clean Rh(111) surface, Cl atom (in Cl3MoO; bonded to Mo, and to 2 Rh of the surface) of the adsorbed product of the step MoOCl4 → MoOCl3* + Cl*, surface concentration Γ = 1.01 nm⁻² | r2SCAN ΔSCF on r2SCAN+rVV10 geometries (remark: its lab check passed, but had no case like this; the product may have lower forms) | Cl 2p3/2 binding energy (referenced to the Fermi level, calibrated to one measured line) 198.56 eV
hydroxylated monoclinic HfO2(001), with 7.6 bridging OH per nm², Cl atom (bonded to Al; accepting an H bond from O; one of 2 alike) of intact adsorbed AlCl3, coverage 0.95 per nm² | r2SCAN ΔSCF on r2SCAN+rVV10 geometries (remark: its lab check passed, but had no case like this; at best metastable, as a reacted form is lower) | Cl 2p3/2 core ionization energy (relative to the vacuum level of the surface with no adsorbate, calibrated using one experimental peak) 204.25 eV